Relaxed structures from a DFT study of interstitial O at the threading edge (a-type) dislocation in GaN (P63mc)

They can include metastable forms and reference structures, such as a clean host or a free molecule. Learned potentials proposed many of the starting structures, and made any amorphous part.

The defect in the perfect supercell (Ga336N336O), relaxed in r2SCAN:
673
Lattice="17.5099 -19.2996 0 20.6935 19.2996 0 0 0 10.3674" pbc="T T T"
Ga 33.418 4.6 0.001
O 18.06 -17.779 1.27
N 15.891 -14.665 1.946
N 22.285 -14.706 1.947
N 11.135 -11.943 1.95
N 14.308 -11.928 1.948
N 20.696 -11.947 1.948
N 23.878 -11.948 1.948
N 9.548 -9.19 1.948
N 12.728 -9.183 1.948
N 15.917 -9.187 1.95
N 19.103 -9.189 1.949
N 22.286 -9.191 1.948
N 25.469 -9.191 1.948
N 7.961 -6.436 1.947
N 11.143 -6.431 1.948
N 14.327 -6.431 1.949
N 17.512 -6.432 1.949
N 20.695 -6.433 1.949
N 23.877 -6.434 1.949
N 27.06 -6.434 1.949
N 30.244 -6.434 1.949
N 6.375 -3.684 1.946
N 9.556 -3.677 1.947
N 12.738 -3.676 1.948
N 15.921 -3.675 1.948
N 19.103 -3.676 1.949
N 22.286 -3.677 1.949
N 25.468 -3.677 1.949
N 28.651 -3.678 1.949
N 31.834 -3.678 1.949
N 4.795 -0.93 1.943
N 7.971 -0.921 1.946
N 11.15 -0.919 1.947
N 14.331 -0.918 1.948
N 17.512 -0.918 1.948
N 20.694 -0.919 1.948
N 23.875 -0.919 1.949
N 27.057 -0.92 1.949
N 30.239 -0.92 1.95
N 6.398 1.84 1.942
N 9.565 1.84 1.946
N 12.742 1.84 1.947
N 15.922 1.839 1.948
N 19.102 1.839 1.948
N 22.283 1.838 1.948
N 25.463 1.838 1.949
N 28.64 1.839 1.949
N 31.809 1.843 1.948
N 34.971 1.841 1.946
N 7.963 4.596 1.947
N 11.146 4.597 1.947
N 14.329 4.597 1.948
N 17.511 4.596 1.948
N 20.692 4.596 1.948
N 23.874 4.596 1.948
N 27.054 4.596 1.949
N 30.235 4.598 1.95
N 9.552 7.353 1.948
N 12.736 7.353 1.948
N 15.919 7.353 1.948
N 19.101 7.353 1.948
N 22.283 7.352 1.948
N 25.465 7.352 1.948
N 28.648 7.352 1.949
N 11.143 10.109 1.948
N 14.326 10.11 1.948
N 17.51 10.11 1.948
N 20.692 10.109 1.948
N 23.876 10.107 1.948
N 27.06 10.105 1.948
N 15.917 12.866 1.948
N 19.102 12.867 1.948
N 22.285 12.864 1.947
N 25.474 12.855 1.946
N 17.509 15.622 1.948
N 20.694 15.625 1.947
N 23.89 15.597 1.942
N 19.086 -14.711 1.95
N 17.507 -11.941 1.951
N 1.629 -0.96 1.95
N 33.42 -0.92 1.952
N 36.608 -0.902 1.95
N 3.238 1.826 1.95
N 33.414 4.602 1.952
N 17.365 -17.378 2.488
Ga 14.314 -15.617 2.584
Ga 20.691 -15.633 2.577
Ga 12.725 -12.86 2.589
Ga 19.104 -12.86 2.584
Ga 22.287 -12.869 2.587
Ga 15.898 -12.834 2.586
Ga 11.139 -10.106 2.588
Ga 14.319 -10.095 2.589
Ga 17.51 -10.103 2.589
Ga 20.695 -10.108 2.587
Ga 23.878 -10.11 2.587
Ga 27.061 -10.109 2.587
Ga 9.553 -7.352 2.587
Ga 19.103 -7.351 2.588
Ga 22.286 -7.353 2.587
Ga 25.469 -7.353 2.587
Ga 28.652 -7.353 2.587
Ga 12.734 -7.347 2.587
Ga 15.919 -7.349 2.588
Ga 4.788 -4.61 2.585
Ga 7.966 -4.599 2.586
Ga 11.147 -4.594 2.587
Ga 14.329 -4.594 2.587
Ga 17.512 -4.594 2.587
Ga 20.694 -4.595 2.587
Ga 23.877 -4.596 2.587
Ga 27.059 -4.597 2.587
Ga 30.242 -4.597 2.588
Ga 3.215 -1.873 2.579
Ga 6.383 -1.846 2.584
Ga 9.56 -1.84 2.586
Ga 12.74 -1.838 2.586
Ga 15.921 -1.838 2.587
Ga 19.103 -1.838 2.587
Ga 22.285 -1.839 2.587
Ga 25.466 -1.839 2.588
Ga 28.648 -1.84 2.588
Ga 31.829 -1.841 2.589
Ga 35.014 -1.843 2.584
Ga 1.72 0.845 2.647
Ga 4.822 0.91 2.579
Ga 7.98 0.917 2.585
Ga 11.153 0.919 2.586
Ga 14.332 0.92 2.587
Ga 17.512 0.919 2.587
Ga 20.693 0.919 2.587
Ga 23.873 0.918 2.587
Ga 27.052 0.918 2.588
Ga 30.226 0.918 2.589
Ga 33.389 0.92 2.586
Ga 6.371 3.676 2.584
Ga 9.555 3.677 2.585
Ga 12.738 3.677 2.586
Ga 15.92 3.677 2.587
Ga 19.101 3.677 2.587
Ga 22.283 3.676 2.587
Ga 25.464 3.676 2.587
Ga 28.645 3.677 2.588
Ga 31.824 3.679 2.59
Ga 7.961 6.433 2.586
Ga 11.144 6.434 2.586
Ga 14.327 6.434 2.587
Ga 17.51 6.434 2.587
Ga 20.692 6.433 2.587
Ga 23.874 6.433 2.587
Ga 27.056 6.433 2.587
Ga 30.238 6.435 2.588
Ga 12.735 9.191 2.587
Ga 15.918 9.191 2.587
Ga 19.101 9.191 2.587
Ga 22.284 9.19 2.586
Ga 25.467 9.189 2.587
Ga 28.651 9.189 2.587
Ga 14.326 11.947 2.587
Ga 17.51 11.948 2.587
Ga 20.693 11.947 2.586
Ga 23.878 11.945 2.586
Ga 27.065 11.941 2.586
Ga 15.916 14.703 2.587
Ga 19.103 14.705 2.587
Ga 22.287 14.703 2.584
Ga 20.7 17.469 2.578
Ga 17.474 -15.503 2.681
Ga 36.488 0.89 2.681
N 14.314 -15.617 4.539
N 20.696 -15.619 4.529
N 12.728 -12.86 4.543
N 19.105 -12.855 4.537
N 22.287 -12.865 4.54
N 15.907 -12.847 4.54
N 11.141 -10.107 4.541
N 14.322 -10.099 4.542
N 17.51 -10.105 4.542
N 20.695 -10.105 4.54
N 23.878 -10.109 4.54
N 27.061 -10.109 4.54
N 9.553 -7.353 4.54
N 19.103 -7.351 4.541
N 22.286 -7.351 4.54
N 25.469 -7.353 4.54
N 28.652 -7.353 4.54
N 12.735 -7.348 4.54
N 15.919 -7.349 4.541
N 4.786 -4.606 4.538
N 7.966 -4.599 4.539
N 11.147 -4.595 4.54
N 14.33 -4.594 4.54
N 17.512 -4.594 4.54
N 20.694 -4.595 4.54
N 23.877 -4.596 4.54
N 27.059 -4.596 4.541
N 30.242 -4.596 4.541
N 3.208 -1.859 4.53
N 6.381 -1.845 4.538
N 9.56 -1.84 4.539
N 12.74 -1.838 4.54
N 15.921 -1.838 4.54
N 19.103 -1.838 4.54
N 22.285 -1.839 4.54
N 25.466 -1.839 4.541
N 28.648 -1.84 4.541
N 31.83 -1.84 4.543
N 35.011 -1.846 4.537
N 4.807 0.91 4.53
N 7.975 0.916 4.538
N 11.152 0.918 4.539
N 14.331 0.919 4.54
N 17.512 0.919 4.54
N 20.693 0.919 4.54
N 23.873 0.918 4.541
N 27.053 0.918 4.541
N 30.231 0.917 4.542
N 33.404 0.919 4.54
N 6.372 3.675 4.538
N 9.555 3.676 4.539
N 12.738 3.677 4.539
N 15.92 3.677 4.54
N 19.101 3.676 4.54
N 22.283 3.676 4.54
N 25.465 3.676 4.541
N 28.646 3.676 4.541
N 31.826 3.677 4.543
N 7.961 6.434 4.539
N 11.144 6.434 4.54
N 14.327 6.434 4.54
N 17.51 6.434 4.54
N 20.692 6.433 4.54
N 23.875 6.433 4.54
N 27.057 6.433 4.541
N 30.24 6.434 4.541
N 12.734 9.19 4.54
N 15.918 9.191 4.54
N 19.101 9.19 4.54
N 22.284 9.19 4.54
N 25.468 9.189 4.54
N 28.652 9.189 4.54
N 14.325 11.947 4.54
N 17.509 11.947 4.54
N 20.693 11.947 4.539
N 23.878 11.945 4.539
N 27.065 11.943 4.539
N 15.914 14.701 4.54
N 19.1 14.703 4.54
N 22.288 14.702 4.538
N 20.69 17.457 4.529
N 17.497 -15.567 4.624
N 1.64 0.891 4.591
N 36.556 0.902 4.624
Ga 17.513 -17.464 5.119
Ga 15.886 -14.677 5.198
Ga 19.12 -14.686 5.191
Ga 22.29 -14.704 5.176
Ga 11.136 -11.944 5.181
Ga 14.317 -11.934 5.182
Ga 17.508 -11.944 5.18
Ga 20.697 -11.942 5.179
Ga 23.879 -11.947 5.178
Ga 9.549 -9.19 5.179
Ga 12.73 -9.184 5.18
Ga 15.917 -9.186 5.18
Ga 19.103 -9.188 5.18
Ga 22.287 -9.189 5.179
Ga 25.47 -9.191 5.179
Ga 7.962 -6.435 5.178
Ga 11.143 -6.431 5.179
Ga 14.328 -6.431 5.179
Ga 17.511 -6.432 5.179
Ga 20.695 -6.433 5.179
Ga 23.878 -6.433 5.179
Ga 27.06 -6.434 5.179
Ga 30.243 -6.434 5.179
Ga 6.375 -3.681 5.177
Ga 9.556 -3.677 5.178
Ga 12.738 -3.675 5.178
Ga 15.921 -3.675 5.179
Ga 19.103 -3.676 5.179
Ga 22.285 -3.676 5.179
Ga 25.468 -3.677 5.179
Ga 28.65 -3.677 5.18
Ga 31.833 -3.678 5.18
Ga 1.608 -0.961 5.167
Ga 4.789 -0.926 5.175
Ga 7.969 -0.921 5.177
Ga 11.149 -0.919 5.178
Ga 14.331 -0.918 5.178
Ga 17.512 -0.918 5.179
Ga 20.694 -0.919 5.179
Ga 23.875 -0.92 5.179
Ga 27.057 -0.92 5.18
Ga 30.238 -0.92 5.18
Ga 33.422 -0.92 5.18
Ga 36.604 -0.944 5.191
Ga 3.228 1.845 5.167
Ga 6.387 1.836 5.178
Ga 9.562 1.838 5.178
Ga 12.741 1.839 5.178
Ga 15.921 1.839 5.179
Ga 19.102 1.839 5.179
Ga 22.283 1.838 5.179
Ga 25.463 1.838 5.18
Ga 28.642 1.838 5.181
Ga 31.818 1.839 5.182
Ga 34.979 1.851 5.198
Ga 7.963 4.595 5.177
Ga 11.146 4.596 5.178
Ga 14.328 4.596 5.178
Ga 17.51 4.596 5.179
Ga 20.692 4.596 5.179
Ga 23.874 4.595 5.179
Ga 27.055 4.596 5.18
Ga 30.236 4.597 5.181
Ga 33.416 4.601 5.18
Ga 9.553 7.352 5.178
Ga 12.736 7.353 5.178
Ga 15.918 7.353 5.179
Ga 19.101 7.353 5.179
Ga 22.283 7.352 5.179
Ga 25.466 7.352 5.179
Ga 28.648 7.352 5.18
Ga 11.143 10.109 5.179
Ga 14.326 10.109 5.179
Ga 17.509 10.109 5.179
Ga 20.693 10.109 5.178
Ga 23.876 10.108 5.178
Ga 27.061 10.106 5.179
Ga 15.917 12.864 5.179
Ga 19.101 12.865 5.178
Ga 22.286 12.864 5.177
Ga 25.473 12.859 5.178
Ga 17.506 15.618 5.179
Ga 20.695 15.62 5.176
Ga 23.888 15.609 5.178
N 17.515 -17.465 7.115
N 15.888 -14.685 7.139
N 19.124 -14.691 7.134
N 22.292 -14.703 7.131
N 11.136 -11.944 7.133
N 14.318 -11.938 7.135
N 17.509 -11.947 7.135
N 20.696 -11.944 7.133
N 23.88 -11.947 7.132
N 9.549 -9.19 7.132
N 12.731 -9.186 7.133
N 15.918 -9.188 7.133
N 19.103 -9.189 7.133
N 22.287 -9.189 7.133
N 25.47 -9.19 7.132
N 7.961 -6.435 7.131
N 11.143 -6.432 7.132
N 14.328 -6.432 7.132
N 17.511 -6.432 7.133
N 20.695 -6.433 7.133
N 23.878 -6.433 7.132
N 27.06 -6.434 7.132
N 30.244 -6.434 7.133
N 6.373 -3.68 7.13
N 9.555 -3.677 7.131
N 12.738 -3.676 7.132
N 15.921 -3.676 7.132
N 19.103 -3.676 7.132
N 22.286 -3.676 7.132
N 25.468 -3.677 7.133
N 28.651 -3.677 7.133
N 31.834 -3.677 7.133
N 1.602 -0.967 7.101
N 4.783 -0.923 7.129
N 7.967 -0.921 7.13
N 11.149 -0.919 7.131
N 14.33 -0.918 7.132
N 17.512 -0.918 7.132
N 20.694 -0.919 7.132
N 23.876 -0.919 7.133
N 27.058 -0.92 7.133
N 30.24 -0.92 7.134
N 33.426 -0.919 7.135
N 36.61 -0.946 7.134
N 6.385 1.838 7.13
N 9.561 1.839 7.13
N 12.741 1.839 7.131
N 15.921 1.839 7.132
N 19.102 1.839 7.132
N 22.283 1.838 7.132
N 25.464 1.838 7.133
N 28.644 1.839 7.133
N 31.823 1.84 7.135
N 3.231 1.853 7.101
N 34.987 1.853 7.139
N 7.965 4.596 7.13
N 11.147 4.596 7.131
N 14.329 4.596 7.132
N 17.511 4.596 7.132
N 20.692 4.596 7.132
N 23.874 4.595 7.132
N 27.055 4.596 7.133
N 30.236 4.597 7.133
N 33.416 4.601 7.134
N 9.553 7.353 7.132
N 12.736 7.353 7.132
N 15.919 7.353 7.132
N 19.101 7.353 7.132
N 22.284 7.352 7.132
N 25.466 7.352 7.132
N 28.648 7.352 7.133
N 11.143 10.109 7.132
N 14.326 10.109 7.132
N 17.509 10.109 7.132
N 20.693 10.109 7.132
N 23.876 10.107 7.131
N 27.06 10.106 7.132
N 15.917 12.865 7.132
N 19.101 12.865 7.132
N 22.286 12.863 7.13
N 25.472 12.859 7.131
N 17.507 15.62 7.133
N 20.695 15.618 7.131
N 23.886 15.61 7.13
Ga 1.648 0.886 7.641
Ga 17.506 -15.588 7.695
Ga 36.579 0.905 7.695
Ga 14.31 -15.615 7.784
Ga 20.704 -15.625 7.775
Ga 12.727 -12.861 7.773
Ga 15.91 -12.851 7.779
Ga 19.106 -12.858 7.779
Ga 22.288 -12.866 7.77
Ga 11.14 -10.107 7.772
Ga 14.323 -10.102 7.772
Ga 17.51 -10.107 7.771
Ga 20.695 -10.107 7.772
Ga 23.878 -10.109 7.771
Ga 27.061 -10.109 7.771
Ga 9.552 -7.352 7.771
Ga 15.919 -7.35 7.771
Ga 19.103 -7.351 7.771
Ga 22.286 -7.352 7.771
Ga 25.469 -7.353 7.771
Ga 28.652 -7.353 7.771
Ga 12.735 -7.349 7.771
Ga 4.783 -4.604 7.769
Ga 7.964 -4.597 7.769
Ga 11.146 -4.594 7.77
Ga 14.329 -4.594 7.771
Ga 17.512 -4.595 7.771
Ga 20.694 -4.595 7.771
Ga 23.877 -4.596 7.771
Ga 27.059 -4.596 7.771
Ga 30.242 -4.596 7.771
Ga 3.197 -1.853 7.771
Ga 6.376 -1.842 7.768
Ga 9.558 -1.839 7.769
Ga 12.739 -1.838 7.77
Ga 15.921 -1.838 7.771
Ga 19.103 -1.838 7.771
Ga 22.285 -1.839 7.771
Ga 25.467 -1.839 7.771
Ga 28.649 -1.839 7.772
Ga 31.832 -1.839 7.772
Ga 35.014 -1.845 7.779
Ga 4.796 0.916 7.771
Ga 7.972 0.917 7.769
Ga 11.15 0.919 7.77
Ga 14.331 0.919 7.77
Ga 17.512 0.919 7.771
Ga 20.693 0.919 7.771
Ga 23.874 0.918 7.771
Ga 27.054 0.918 7.772
Ga 30.233 0.918 7.773
Ga 33.409 0.918 7.779
Ga 6.374 3.676 7.768
Ga 9.556 3.676 7.769
Ga 12.738 3.677 7.77
Ga 15.92 3.677 7.77
Ga 19.101 3.676 7.771
Ga 22.283 3.676 7.771
Ga 25.465 3.676 7.771
Ga 28.646 3.676 7.772
Ga 31.826 3.678 7.773
Ga 7.961 6.433 7.77
Ga 11.145 6.434 7.77
Ga 14.327 6.434 7.77
Ga 17.51 6.434 7.771
Ga 20.692 6.433 7.771
Ga 23.875 6.433 7.771
Ga 27.057 6.433 7.771
Ga 30.239 6.434 7.772
Ga 12.735 9.19 7.771
Ga 15.918 9.191 7.771
Ga 19.101 9.191 7.77
Ga 22.284 9.19 7.77
Ga 25.468 9.189 7.771
Ga 28.651 9.19 7.771
Ga 14.325 11.947 7.771
Ga 17.509 11.947 7.771
Ga 20.694 11.946 7.77
Ga 23.878 11.945 7.77
Ga 27.064 11.944 7.77
Ga 15.916 14.702 7.772
Ga 19.102 14.703 7.77
Ga 22.288 14.7 7.768
Ga 20.7 17.454 7.775
N 1.681 0.868 9.553
N 14.317 -15.619 9.734
N 17.497 -15.59 9.657
N 20.689 -15.633 9.73
N 12.729 -12.863 9.726
N 15.913 -12.858 9.729
N 19.1 -12.87 9.732
N 22.285 -12.87 9.723
N 11.141 -10.108 9.725
N 14.324 -10.103 9.725
N 17.51 -10.108 9.725
N 20.694 -10.111 9.725
N 23.877 -10.111 9.724
N 27.061 -10.109 9.724
N 9.553 -7.353 9.723
N 15.919 -7.351 9.725
N 19.103 -7.352 9.725
N 22.286 -7.353 9.724
N 25.469 -7.353 9.724
N 28.652 -7.353 9.724
N 12.736 -7.349 9.724
N 4.784 -4.603 9.721
N 7.966 -4.598 9.722
N 11.147 -4.595 9.723
N 14.33 -4.594 9.724
N 17.512 -4.595 9.724
N 20.694 -4.596 9.724
N 23.877 -4.596 9.724
N 27.059 -4.596 9.724
N 30.243 -4.596 9.725
N 3.197 -1.851 9.722
N 6.379 -1.844 9.72
N 9.559 -1.84 9.722
N 12.74 -1.838 9.723
N 15.921 -1.838 9.724
N 19.103 -1.838 9.724
N 22.285 -1.839 9.724
N 25.467 -1.839 9.725
N 28.649 -1.839 9.725
N 31.833 -1.838 9.725
N 35.021 -1.834 9.732
N 4.794 0.915 9.722
N 7.972 0.917 9.721
N 11.151 0.919 9.723
N 14.331 0.919 9.723
N 17.512 0.919 9.724
N 20.693 0.919 9.724
N 23.874 0.918 9.724
N 27.055 0.918 9.725
N 30.235 0.918 9.725
N 33.417 0.919 9.729
N 36.576 0.913 9.657
N 6.37 3.676 9.722
N 9.554 3.676 9.723
N 12.737 3.677 9.723
N 15.919 3.677 9.723
N 19.101 3.676 9.724
N 22.283 3.676 9.724
N 25.465 3.676 9.724
N 28.647 3.676 9.725
N 31.829 3.678 9.726
N 7.96 6.433 9.723
N 11.144 6.434 9.723
N 14.327 6.434 9.723
N 17.51 6.434 9.724
N 20.692 6.433 9.724
N 23.875 6.433 9.724
N 27.058 6.433 9.724
N 30.241 6.434 9.725
N 12.735 9.191 9.724
N 15.918 9.191 9.724
N 19.101 9.191 9.724
N 22.284 9.19 9.723
N 25.468 9.19 9.724
N 28.652 9.189 9.724
N 14.326 11.948 9.724
N 17.51 11.949 9.724
N 20.693 11.948 9.723
N 23.878 11.946 9.723
N 27.064 11.943 9.723
N 15.918 14.706 9.725
N 19.104 14.707 9.723
N 22.287 14.704 9.722
N 20.699 17.471 9.73
Ga 17.544 -17.481 9.919
Ga 1.607 -0.905 10.349
Ga 3.18 1.818 10.349
Ga 15.913 -14.701 10.359
Ga 19.09 -14.719 10.36
Ga 22.285 -14.71 10.362
Ga 20.694 -11.95 10.363
Ga 11.137 -11.945 10.364
Ga 14.319 -11.94 10.364
Ga 17.509 -11.945 10.365
Ga 23.877 -11.95 10.362
Ga 9.549 -9.19 10.363
Ga 12.732 -9.186 10.363
Ga 15.918 -9.188 10.363
Ga 19.102 -9.19 10.363
Ga 22.286 -9.191 10.363
Ga 25.469 -9.192 10.362
Ga 7.961 -6.435 10.362
Ga 11.144 -6.432 10.362
Ga 14.328 -6.432 10.363
Ga 17.511 -6.432 10.363
Ga 20.695 -6.433 10.363
Ga 23.877 -6.434 10.363
Ga 27.06 -6.434 10.363
Ga 30.244 -6.434 10.363
Ga 6.374 -3.681 10.36
Ga 9.556 -3.677 10.361
Ga 12.738 -3.676 10.362
Ga 15.921 -3.676 10.362
Ga 19.103 -3.676 10.363
Ga 22.285 -3.677 10.363
Ga 25.468 -3.677 10.363
Ga 28.651 -3.677 10.363
Ga 31.835 -3.677 10.363
Ga 4.787 -0.925 10.356
Ga 7.968 -0.921 10.36
Ga 11.149 -0.919 10.361
Ga 14.33 -0.918 10.362
Ga 17.512 -0.919 10.362
Ga 20.694 -0.919 10.363
Ga 23.875 -0.92 10.363
Ga 27.057 -0.92 10.363
Ga 30.24 -0.92 10.364
Ga 33.424 -0.919 10.366
Ga 36.618 -0.902 10.36
Ga 6.38 1.836 10.358
Ga 9.56 1.838 10.361
Ga 12.74 1.839 10.362
Ga 15.921 1.839 10.362
Ga 19.102 1.839 10.363
Ga 22.283 1.838 10.363
Ga 25.464 1.838 10.363
Ga 28.645 1.838 10.364
Ga 31.825 1.84 10.364
Ga 35.013 1.84 10.359
Ga 7.962 4.595 10.361
Ga 11.145 4.596 10.362
Ga 14.328 4.596 10.362
Ga 17.51 4.596 10.362
Ga 20.692 4.596 10.363
Ga 23.874 4.595 10.363
Ga 27.056 4.595 10.363
Ga 30.237 4.596 10.364
Ga 9.552 7.352 10.362
Ga 12.735 7.353 10.362
Ga 15.918 7.353 10.362
Ga 19.101 7.353 10.362
Ga 22.283 7.352 10.362
Ga 25.466 7.352 10.363
Ga 28.649 7.352 10.363
Ga 11.143 10.109 10.362
Ga 14.326 10.11 10.362
Ga 17.51 10.111 10.362
Ga 20.693 10.11 10.362
Ga 23.876 10.109 10.362
Ga 27.06 10.107 10.362
Ga 15.918 12.867 10.363
Ga 19.103 12.868 10.362
Ga 22.286 12.866 10.361
Ga 25.472 12.861 10.361
Ga 17.511 15.625 10.363
Ga 20.697 15.627 10.362
Ga 23.885 15.615 10.358
